{"compound": "Al3Ni2Sr", "space_group": "Cmcm", "method": "DFT-r2SCAN", "mean Bader charge (Sr) [e]": 1.26, "mean Bader charge (Ni) [e]": -2.23, "mean Bader charge (Al) [e]": 1.07}
{"compound": "Rh2Ni2La3Si4", "space_group": "Immm", "method": "DFT-r2SCAN", "mean Bader charge (La) [e]": 1.55, "mean Bader charge (Ni) [e]": -0.53, "mean Bader charge (Rh) [e]": -1.21, "mean Bader charge (Si) [e]": -0.29}
{"compound": "antiperovskite Nd3PbN", "space_group": "Pm-3m", "method": "r2SCAN+rVV10", "mean Bader charge (Nd) [e]": 1.28, "mean Bader charge (Pb) [e]": -1.92, "mean Bader charge (N) [e]": -1.91}
{"compound": "Pd6MnSb2", "space_group": "C2/m", "method": "DFT-r2SCAN", "mean Bader charge (Mn) [e]": 0.93, "mean Bader charge (Pd) [e]": -0.31, "mean Bader charge (Sb) [e]": 0.47}
{"compound": "InCsP", "space_group": "C2/m", "method": "r2SCAN+rVV10", "mean Bader charge (Cs) [e]": 0.71, "mean Bader charge (In) [e]": 0.52, "mean Bader charge (P) [e]": -1.23}
{"compound": "ordered Mg0.8Cd0.2S", "space_group": "P3m1", "method": "DFT-r2SCAN", "mean Bader charge (Mg) [e]": 1.68, "mean Bader charge (Cd) [e]": 0.94, "mean Bader charge (S) [e]": -1.53}
{"compound": "SnCoAs", "space_group": "Pmn2_1", "method": "DFT-r2SCAN", "mean Bader charge (Co) [e]": -0.09, "mean Bader charge (Sn) [e]": 0.38, "mean Bader charge (As) [e]": -0.29}
{"compound": "Ga4RhNi2La", "space_group": "R-3m", "method": "DFT-r2SCAN", "mean Bader charge (La) [e]": 1.44, "mean Bader charge (Ni) [e]": -0.43, "mean Bader charge (Rh) [e]": -0.78, "mean Bader charge (Ga) [e]": 0.05}
{"compound": "YSnF7", "space_group": "P21", "method": "DFT-r2SCAN", "mean Bader charge (Y) [e]": 2.46, "mean Bader charge (Sn) [e]": 2.89, "mean Bader charge (F) [e]": -0.76}
{"compound": "PbCa5Te6", "space_group": "C2/m", "method": "r2SCAN+rVV10", "mean Bader charge (Ca) [e]": 1.48, "mean Bader charge (Pb) [e]": 0.83, "mean Bader charge (Te) [e]": -1.37}
{"compound": "Ti12Zn3Sn", "space_group": "Pmmm", "method": "DFT-r2SCAN", "mean Bader charge (Ti) [e]": 0.57, "mean Bader charge (Zn) [e]": -1.68, "mean Bader charge (Sn) [e]": -1.82}
{"compound": "CoCrV2", "space_group": "P4/mmm", "method": "DFT-r2SCAN", "mean Bader charge (V) [e]": 0.71, "mean Bader charge (Cr) [e]": -0.35, "mean Bader charge (Co) [e]": -1.07}